First-principles data

With PBE0, we obtain for SrPb3F8 [I4/mmm] a volume of 17 Å^3/atom.